crystal & symmetry & system & theory & net spin magnetic moment per cell [Bohr magnetons] & maximum site-projected spin moment [Bohr magnetons] \\
\hline
LaPtSbO6 & P312 & neutral Sb vacancy, 54-atom cell & r²SCAN+D3(BJ) & 5 & 0.462 \\